[HSE06-D3(BJ)//r2SCAN+rVV10] amorphous Al2O3 with 7.2 OH/nm², reaction SiCl4 → SiCl3* + Cl*, 1.11 nm² supercell (remark: r2SCAN+rVV10 missed its lab check on barriers; a higher saddle may lie on the way; one patch of a glass that a learned potential made; other bonds change too; the slab has a lower form): transition-state energy (relative to the separated reactants) = -0.84 eV
[transition-state theory on optB88-vdW//r2SCAN+rVV10] amorphous SiO2 with 4.1 OH/nm², diethyl sulfide adsorbed, 1.45 nm² supercell (remark: not checked against measurements; one patch of a glass that a learned potential made; the slab has a lower form): Arrhenius activation energy of molecular desorption (250 °C) = 1.06 eV, log10 of the rate constant of molecular desorption in s⁻¹ (150 °C) = 3.4, log10 of the rate constant of molecular desorption in s⁻¹ (250 °C) = 5.9, log10 of the rate constant of molecular desorption in s⁻¹ (350 °C) = 7.5, log10 of the rate constant of molecular desorption in s⁻¹ (450 °C) = 8.6
[transition-state theory on r2SCAN+rVV10] clean Mo(110), MoO2Cl2 adsorbed on a full inhibitor layer of (dimethylamino)trimethylsilane (bound by SiMe3(NMe2) → SiC5H14N* + ½ H2; 2.0 per nm²), at a gas pressure of 10 Pa, in a 1.54 nm² simulation cell (remark: not checked against measurements; with estimated vibrations): log10 of the equilibrium fractional coverage by the intact molecule, ignoring reactions (400 °C) = -0.4
[HSE06 on r2SCAN geometries] a-In–Ga–Zn–O with cation ratio In:Ga:Zn = 3:2:1, Zn atom (bonded to 4 O and 1 H; to 5 O without the defect; 1.93 Å from the defect) at an O vacancy holding one H (charge +1; as H on metal; the missing O was bonded to 2 In and 1 Zn; nearest metals In at 1.9 Å, Zn at 2.3 Å, In at 2.6 Å, Ga at 2.9 Å and Ga at 3.3 Å) (remark: such values missed their lab check; a learned potential made the glass; includes a lasting rearrangement of the glass): quadrupole coupling C_Q of ⁶⁷Zn = 24.0 MHz
[DFT-PBEsol] NaTaO3 (perovskite), (001) film at -3% biaxial strain, space group Pna21, pseudocubic axes a ≤ b (remark: not checked against measurements; the cell is polar, so this may be a frozen ferroelectric's response; the soft mode is very sensitive to the pseudopotentials): ionic polarization from formal charges = 13.3 μC/cm²
[transition-state theory on ωB97M-V//r2SCAN+rVV10] amorphous TiO2 with 4.1 OH/nm², reaction O-H* + Ru(tmm)(CO)3 → O-Ru(CO)3(tmm·H)* (Ru(tmm)(CO)3 = tricarbonyl(trimethylenemethane)ruthenium) at a full inhibitor layer of bis(dimethylamino)dimethylsilane (bound by SiMe2(NMe2)2 + H* → SiC4H12N* + C2H7N; 2.0 per nm²), less one molecule per cell,, at a gas pressure of 10 Pa, in a 1.46 nm² simulation cell (remark: not checked against measurements; one patch of a glass that a learned potential made; the product can fall back, so it assumes a further step that takes 1 s; with estimated vibrations): log10 of the net rate per site in s⁻¹, ignoring competing reactions (150 °C) = -8.5, log10 of the net rate per site in s⁻¹, ignoring competing reactions (250 °C) = -7.3, log10 of the net rate per site in s⁻¹, ignoring competing reactions (350 °C) = -8.0
[r2SCAN+rVV10] Si(111) terminated with 1 ML Cl (one per top Si atom) and carrying an extra 10.4 Cl/nm², 1.15 nm² surface cell (remark: a rebuilt layer, which a real surface needn't reach; from a provisional projection): mean ICOHP of the intact back bonds to Si before the modification (surface Si bonded to 1 Cl of the added atoms) = -5.52 eV, mean ICOHP of the intact back bonds to Si after the modification (surface Si bonded to 1 Cl of the added atoms) = -5.55 eV
[harmonic transition-state theory on r2SCAN+rVV10//rev-vdW-DF2] reaction AlH(EtCp)* → AlH* + (EtCp)* on Al/Ir-terminated IrAl(110) (remark: the same calculation in rev-vdW-DF2 missed its lab check on barriers): log10 of the forward rate constant in s⁻¹ (200 °C) = 8.1, log10 of the forward rate constant in s⁻¹ (300 °C) = 9.1, log10 of the forward rate constant in s⁻¹ (400 °C) = 9.7, log10 of the backward rate constant in s⁻¹ (300 °C, per site at unit coverages) = 9.5
[DFT-PBEsol] Cl/Rh(111) adsorption system (θ_Cl = 1/4 ML) (remark: the added element's arrangement is assumed): work function = 4.95 eV
[hybrid DFT (HSE06)] 2H-tungsten diselenide, substitutional Ge on the Se site (Ge(Se)): distance from the Ge atom to its nearest neighbour, W (charge 0) = 2.46 Å, displacement of the Ge atom from the lattice site (charge 0) = 0.23 Å
[DD-PBE0 on HSE06 geometries] monoclinic zirconium dioxide, substitutional N on the O site (N(O)), charge 0, spin 1/2, on the O site with 3 Zr at a mean 2.09 Å, about C1 symmetry, nucleus: Zr with 6 O at 2.05 to 2.27 Å and 1 N at 2.12 Å, 2.12 Å from the atom with the most spin (remark: this charge is never the stable one; the isotropic part is numerically unsure by about 3 MHz; the isotropic part lacks core polarization): isotropic ⁹¹Zr hyperfine coupling a = 12.9 MHz
[ωB97M-V//ωB97X-D3(BJ)] the gas-phase dissociative ionization e⁻ + TiF4(C2H4) → TiF4 + C2H4⁺ + 2 e⁻ (remark: not checked against measurements): thermochemical threshold energy at 0 K = 10.38 eV
[PBE0-D3(BJ)//ωB97X-D3(BJ)] gas-phase dissociative ionization e⁻ + Mo(EtCp)(CO)(NO) → Mo(CO)(NO)⁺ + EtCp + 2 e⁻ (remark: not checked against measurements; the double hybrid and the other functionals disagree): thermochemical threshold energy at 0 K = 11.58 eV
[CCSD(T)//ωB97X-D3(BJ)] gaseous Zn(NHtBu), name: (tert-butylamido)zinc (remark: not checked against measurements): vertical electron affinity = 1.17 eV, adiabatic electron affinity = 1.32 eV, anion vertical detachment energy = 1.60 eV
[r2SCAN+rVV10] clean Ru(0001), reaction CoCp(CO)2 → Co(C5H5)(CO)* + CO* (CoCp(CO)2 = dicarbonyl(cyclopentadienyl)cobalt) at a full inhibitor layer of acetylacetone (enol) (bound by Hacac → C5H7O2* + ½ H2; 2.5 per nm²), 1.57 nm² supercell (remark: not checked against measurements; the inhibitors move aside, over an unknown barrier): reaction energy (from the separated reactants to the adsorbed products) = -1.86 eV
[ωB97M-V//PBE0-D3(BJ)] the gas-phase reaction Hf(iBu)4 → Hf(iBu)3 + iBu (remark: not checked against measurements): bond dissociation enthalpy at 298 K = 334.7 kJ/mol, Gibbs energy of reaction at 298 K and 1 bar = 273 kJ/mol, Gibbs energy of reaction at 500 K and 1 bar = 229 kJ/mol, Gibbs energy of reaction at 700 K and 1 bar = 185 kJ/mol
[rev-vdW-DF2] reaction Al(iPr-amd)(CH3)* → Al(iPr-amd)* + CH3* on Al/Co-terminated CoAl(110), iPr-amd: N,N'-diisopropylacetamidinate (remark: this method missed its lab check; no saddle, as the path falls straight to the products): energy of the proposed path's top above the adsorbed reactant = 0.12 eV
[r2SCAN ΔSCF on r2SCAN+rVV10 geometries] chlorinated monoclinic HfO2(-111), with 2.3 terminal Cl and 6.9 bridging Cl per nm², surface Cl atom (bonded to 2 Hf; 0.5 Å below the surface's top heavy atom; one of 6 alike) (remark: its lab check passed, but had no case like this): core-level Cl 2p3/2 binding energy (from the vacuum level, calibrated to one measured line) = 204.99 eV
[HSE06-D3//r2SCAN+rVV10] SiH4 on InP(100)(2×2) terminated by P dimers carrying one H per dimer, molecularly adsorbed at 0.72 per nm² (remark: not checked against measurements): adsorption energy (negative if bound) = -0.40 eV
[r2SCAN+rVV10] amorphous Si3N4 with surface densities of 4.3 NH2 and 4.3 NH per nm², reaction [C8H17O3P]H* + RuO4 → [C8H17O3P]ORuO2(OH)* at a full inhibitor layer of octylphosphonic acid (bound by OctPO3H2 + NH2* → PC8H18O3* + NH3; 4.3 per nm²), less one molecule per cell,, 1.16 nm² supercell (remark: an unconfirmed saddle; one patch of a glass that a learned potential made; the reference layer relaxed to a lower form; the slab has a lower form): reacting H-O distance at the transition state = 1.13 Å, reacting C-O distance at the transition state = 2.51 Å, reacting C-H distance at the transition state = 1.45 Å
[scalar-relativistic CCSD(T)] an isolated pair of neutral As and Rb atoms, lowest electronic state found, classical scattering by the repulsive part of the potential, by centre-of-mass energy (remark: not checked against measurements): momentum-transfer cross section (at 100 eV) = 4.54 Å², momentum-transfer cross section (at 300 eV) = 2.72 Å², momentum-transfer cross section (at 1000 eV) = 1.45 Å², momentum-transfer cross section (at 3000 eV) = 0.762 Å²
[DFT (r2SCAN)] C54 titanium disilicide, Au–vacancy defect pair (Au(Ti)–v(Ti)), at the energy minimum of the migration path (remark: a rival form or path lies close; not checked against measurements): relaxation volume = -0.1 Å³
[PBE0-D3(BJ)//ωB97X-D3(BJ)] gaseous ZrS2, name: zirconium disulfide (remark: not checked against measurements): vertical ionization energy = 8.29 eV, adiabatic ionization energy = 7.99 eV, vertical electron affinity = 2.05 eV, adiabatic electron affinity = 2.15 eV, anion vertical detachment energy = 2.23 eV
[HSE06 (partly with r2SCAN force constants) + T-matrix and Boltzmann transport] 4H-silicon carbide, interstitial O atom (O(i)), 4H, q = -2, n_def = 1×10²⁰ cm⁻³, without phonon-carrier scattering, isotropic average (remark: the same calculation in r2SCAN missed its lab check on dopants that give free carriers; the defect's scattering is probably a little low): reduction of the lattice thermal conductivity at 300 K = 39 %, added thermal resistivity at 300 K = 1.4 m K/kW